First-principles data

orthorhombic KEr4Ge4 (potassium erbium germanide) (Pnma, #62) by DFT-r2SCAN (remark: 4f moments left out) -> net magnetic moment 0.00 μB per atom